Calculated properties

With r2SCAN, we obtain for diffusion of the Si vacancy along the (011) twin boundary in MnP-type NiSi (remark: not checked against measurements) a segregation energy relative to the same defect in bulk NiSi (negative = favourable) of -0.26 eV.